DFT results

Mo₂SSeTe₂ in No. 8, neutral Te monovacancy (site 1 of 4), 24-atom cell by DFT (r2SCAN) → calculated HOMO-LUMO energy gap ΔEHL 0.061 eV
Sn₃S₅Se in No. 156, Bi substitutional on Se, 1 in 4 by DFT (LDA) → calculated HOMO-LUMO energy gap ΔEHL 0.000 eV
In₄GaP₅ in No. 8, neutral In self-interstitial, 30-atom cell by r²SCAN+D4 → calculated HOMO-LUMO energy gap ΔEHL 0.000 eV
MgCd4ZnTe6 in Cm, Sb substituting for Cd (site 4 of 4), 1 in 12 by hybrid DFT (HSE06) → calculated HOMO-LUMO energy gap ΔEHL 0.963 eV, net magnetic moment of the simulation cell (spin only) 1 Bohr magnetons, largest local spin magnetic moment μ_spin 0.331 Bohr magnetons
SC16 GaAs, neutral Ga monovacancy, 32-atom cell by PBE+D4 → calculated HOMO-LUMO energy gap ΔEHL 0.000 eV
diamond cubic Si in No. 227, substitutional C impurity, 6.25% C by DFT (LDA) → calculated HOMO-LUMO energy gap ΔEHL 0.000 eV
In₅GaP₄As₂ in No. 1, neutral P self-interstitial, 24-atom cell by RPBE → calculated HOMO-LUMO energy gap ΔEHL 0.000 eV
HfPtSi in No. 62, neutral Pt monovacancy, 24-atom cell by PW91 → calculated HOMO-LUMO energy gap ΔEHL 0.000 eV
alpha-Si₃N₄ in No. 159, neutral Si self-interstitial, 28-atom cell by GLLB-SC → calculated HOMO-LUMO energy gap ΔEHL 2.104 eV
Y₆InAlN₈ in No. 12, C substitutional on N (site 3 of 4), 6.25% C by HSE06@PBE → calculated HOMO-LUMO energy gap ΔEHL 0.728 eV, net magnetic moment of the simulation cell (spin only) 1 Bohr magnetons, largest local spin magnetic moment μ_spin 0.153 Bohr magnetons
Sn5Si3 in Cm, C substituting for Sn (site 5 of 5), 5% C by hybrid DFT (HSE06) → calculated HOMO-LUMO energy gap ΔEHL 0.000 eV
trigonal Te in No. 152, substitutional P impurity, 11.1% P by PBE+D3(BJ) → calculated HOMO-LUMO energy gap ΔEHL 0.000 eV
InGaSSe in No. 160, N substitutional on S (next to 3 In), 1 in 8 by r²SCAN+D3(BJ) → calculated HOMO-LUMO energy gap ΔEHL 0.143 eV
HfVO4 in P21 by PBE+U → calculated HOMO-LUMO energy gap ΔEHL 1.301 eV
ZrSiS in No. 67, neutral Si monovacancy, under +1.6% of biaxial strain in the (110) plane, 24-atom cell by DFT (LDA) → calculated HOMO-LUMO energy gap ΔEHL 0.000 eV
ReSTe in I-4m2 by DFT (LDA) → calculated HOMO-LUMO energy gap ΔEHL 0.055 eV
In₅P₂As₃ in No. 44, neutral O interstitial, 30-atom cell by DFT-PBE → calculated HOMO-LUMO energy gap ΔEHL 0.000 eV
Ga₄Te₃S in No. 156, Ge substitutional on Ga (site 1 of 4), under -2% of biaxial strain in the (0001) plane, 1 in 16 by DFT (LDA) → calculated HOMO-LUMO energy gap ΔEHL 0.000 eV
Ga₄TeSeS₂ in No. 156, neutral Te antisite on the Ga site (site 4 of 4), 32-atom cell by DFT (LDA) (remark: doubtful: the moment doesn't fit the electron count, so bands are partly filled on this k-mesh) → calculated HOMO-LUMO energy gap ΔEHL 0.000 eV
GeSi₄ in No. 5, neutral Ge monovacancy, 30-atom cell by GFN1-xTB (tight binding) → calculated HOMO-LUMO energy gap ΔEHL 0.000 eV
Ge in No. 166, neutral monovacancy, under +1.6% of biaxial strain in the (111) plane, 32-atom cell by GFN1-xTB (tight binding) → calculated HOMO-LUMO energy gap ΔEHL 0.000 eV
HfZrSe₄ in No. 164, neutral Hf antisite on the Zr site, 24-atom cell by rev-vdW-DF2 → calculated HOMO-LUMO energy gap ΔEHL 0.163 eV
3R-MoS₂, neutral S monovacancy (site 1 of 2), under +1.5% of biaxial strain in the (0001) plane, 36-atom cell by GFN1-xTB (tight binding) → calculated HOMO-LUMO energy gap ΔEHL 0.771 eV
Cd₂PI in No. 156 by DFT-PBE → calculated HOMO-LUMO energy gap ΔEHL 0.144 eV